Calculated properties

rev-vdW-DF2 predicts that TiWAl in P6₃/mmc (remark: doubtful: it includes the strain energy of another functional's geometry) has an energy of formation of -0.2 eV per atom.
DFT (PBEsol) gives Na₂YBiTe₄ in P2/m an energy of formation of -0.9 eV per atom.